DFT results

Calculations on substitutional gallium on the aluminum site neighboring substitutional carbon on the oxygen site in alpha-Al2O3 (C1-symmetric defect with net charge -2) with HSE06 at r2SCAN's lattice (remark: the structure may be metastable in r2SCAN) yield a bond length C-Ga (at the defect) of 1.859 Å.